DFT results

r²SCAN+rVV10 predicts that the reaction Si-C + HF → Si-F + H-C of one molecule with one Si-C bond in hydrogenated a-SiCN containing 39 atom % H (Si36N22C28H54 supercell) (product state for one representative 1.89 Å Si–C bond, attacked Si initially coordinated by 3 N and 1 C, leaving C by 2 H and 2 Si at 107°, 110° and 115° to that bond) (remark: the glass is a bond-switching model) has a Si···C separation of the attacked centre and the leaving atom of 3.46 Å, an interatomic distance from the attacked Si center to the F of the reacting molecule of 1.61 Å, a separation of the migrating hydrogen from the molecule-derived fluorine of 2.11 Å and a separation between the departing carbon and the hydrogen being transferred of 1.09 Å.
r²SCAN+rVV10 predicts that the reaction Si-CH3 + H2O → Si-OH + CH4 of one molecule with one Si-CH3 bond in organosilicate glass (SiCOH) with one methyl group to each Si (modelled as Si22C22O33H66) (at one 1.84 Å bond picked for a low transition state, with the attacked Si bonded to 3 O and 1 C, and the leaving C to 3 H and 1 Si at angles of 111°, 111° and 112° to the bond, with the molecule beside it, before it reacts) (remark: the glass is a bond-switching model) has a Si···C separation of the attacked centre and the leaving atom of 1.84 Å, an interatomic distance from the attacked Si center to the O of the reacting molecule of 3.92 Å, a separation of the migrating hydrogen from the molecule-derived oxygen of 0.97 Å and a separation between the departing carbon and the hydrogen being transferred of 3.36 Å.
r²SCAN+rVV10 gives the reaction Si-C + HF → Si-F + H-C of one molecule with one Si-C bond in organosilicate glass (SiCOH) with CH2 as a quarter of its bridges (modelled as Si32C16O48H32) (at one 1.87 Å bond picked for a low product, with the attacked Si bonded to 2 O and 2 C, and the leaving C to 2 H and 2 Si at angles of 107°, 111° and 116° to the bond, in the product) (remark: the glass is a bond-switching model) a Si···C separation of the attacked centre and the leaving atom of 3.58 Å, an interatomic distance from the attacked Si center to the F of the reacting molecule of 1.60 Å, a separation of the migrating hydrogen from the molecule-derived fluorine of 2.42 Å and a separation between the departing carbon and the hydrogen being transferred of 1.09 Å.
r²SCAN+rVV10 gives the reaction Si-CH3 + HCl → Si-Cl + CH4 of one molecule with one Si-CH3 bond in porous organosilicate glass (SiCOH) with two methyl groups to three Si (modelled as Si27C18O45H54) (at one 1.83 Å bond picked as typical, with the attacked Si bonded to 3 O and 1 C, and the leaving C to 3 H and 1 Si at angles of 110°, 110° and 112° to the bond, with the molecule beside it, before it reacts) (remark: the glass is a bond-switching model) a Si···C separation of the attacked centre and the leaving atom of 1.83 Å, an interatomic distance from the attacked Si center to the Cl of the reacting molecule of 4.80 Å, a separation of the migrating hydrogen from the molecule-derived chlorine of 1.30 Å and a separation between the departing carbon and the hydrogen being transferred of 3.70 Å.
r²SCAN+rVV10 predicts that the reaction Si-C + H2 → Si-H + H-C of one molecule with one Si-C bond in amorphous SiOCN with 11% H (modelled as Si40O40N18C10H14) (at one 1.83 Å bond picked as typical, with the attacked Si bonded to 1 O, 1 N and 2 C, and the leaving C to 4 Si at angles of 105°, 107° and 117° to the bond, in the product) (remark: the glass is a bond-switching model) has a Si···C separation of the attacked centre and the leaving atom of 3.03 Å, a r(Si_attacked–H_mol) for the molecule's attacking atom of 1.48 Å, an attacking hydrogen–transferred hydrogen separation of 3.57 Å and a separation between the departing carbon and the hydrogen being transferred of 1.08 Å.
r²SCAN+rVV10 predicts that the reaction Si-C + HF → Si-F + H-C of one molecule with one Si-C bond in amorphous hydrogenated silicon carbide (a-SiC:H) containing 42 at.% hydrogen (Si40C44H60 model) (at one 1.91 Å bond picked for a low product, with the attacked Si bonded to 1 H and 3 C, and the leaving C to 1 H and 3 Si at angles of 101°, 103° and 131° to the bond, with the molecule beside it, before it reacts) (remark: the glass is a bond-switching model) has a Si···C separation of the attacked centre and the leaving atom of 1.92 Å, an interatomic distance from the attacked Si center to the F of the reacting molecule of 3.79 Å, a separation of the migrating hydrogen from the molecule-derived fluorine of 0.96 Å and a separation between the departing carbon and the hydrogen being transferred of 4.26 Å.
r²SCAN+rVV10 gives the reaction Si-C + H2O → Si-OH + H-C of one molecule with one Si-C bond in amorphous SiOC (9 at.% C, no H, modeled as Si42C10O64) (at one 1.89 Å bond picked as typical, with the attacked Si bonded to 3 O and 1 C, and the leaving C to 4 Si at angles of 107°, 114° and 117° to the bond, in the product) (remark: the glass is a bond-switching model) a Si···C separation of the attacked centre and the leaving atom of 3.12 Å, an interatomic distance from the attacked Si center to the O of the reacting molecule of 1.64 Å, a separation of the migrating hydrogen from the molecule-derived oxygen of 2.06 Å and a separation between the departing carbon and the hydrogen being transferred of 1.07 Å.
r²SCAN+rVV10 gives the reaction Si-C + HBr → Si-Br + H-C of one molecule with one Si-C bond in amorphous SiBCN with 8 at.% H (Si28B24N54C8H10 model) (molecule in place before attack on Si with 3 N and 1 C ligands, at one bond of length 1.93 Å selected for a low TS, leaving C attached to 2 B and 2 Si at 95°, 112° and 129° relative to the bond) (remark: the glass is a bond-switching model) a Si···C separation of the attacked centre and the leaving atom of 1.93 Å, an interatomic distance from the attacked Si center to the Br of the reacting molecule of 5.61 Å, a separation of the migrating hydrogen from the molecule-derived bromine of 1.46 Å and a separation between the departing carbon and the hydrogen being transferred of 4.13 Å.
r²SCAN+rVV10 predicts that the reaction Si-CH3 + NH3 → Si-NH2 + CH4 of one molecule with one Si-CH3 bond in low-k organosilicate glass (SiCOH) with a 1:3 CH3:Si ratio (Si30C10O55H30 supercell) (for a single bond of 1.83 Å chosen as representative, the attacked Si having 3 O and 1 C nearest neighbours and the leaving C having 3 H and 1 Si at 108°, 112° and 113° to the bond, molecule adjacent prior to reaction) (remark: the glass is a bond-switching model) has a Si···C separation of the attacked centre and the leaving atom of 1.83 Å, an interatomic distance from the attacked Si center to the N of the reacting molecule of 3.55 Å, a separation of the migrating hydrogen from the molecule-derived nitrogen of 1.02 Å and a separation between the departing carbon and the hydrogen being transferred of 4.24 Å.
r²SCAN+rVV10 predicts that the reaction Si-C + NH3 → Si-NH2 + H-C of one molecule with one Si-C bond in hydrogenated amorphous silicon carbonitride (SiCN:H) with 21% H (modelled as Si46N32C26H28) (at one 1.9 Å bond picked as typical, with the attacked Si bonded to 2 N and 2 C, and the leaving C to 2 H and 2 Si at angles of 107°, 110° and 112° to the bond, in the product) (remark: the glass is a bond-switching model) has a Si···C separation of the attacked centre and the leaving atom of 3.41 Å, an interatomic distance from the attacked Si center to the N of the reacting molecule of 1.69 Å, a separation of the migrating hydrogen from the molecule-derived nitrogen of 2.04 Å and a separation between the departing carbon and the hydrogen being transferred of 1.07 Å.